Si2Ge3 in R-3m | r2SCAN meta-GGA (remark: without LO-TO splitting) | highest Γ-point phonon frequency: 493 1/cm